UNaKCsCl6 [F-43m] by PBEsol+U (remark: doubtful: it includes the strain energy of another functional's geometry) → enthalpy of mixing ΔH_mix from the Fm-3m end members Cs2NaUCl6 and K2NaUCl6 0.416 meV/atom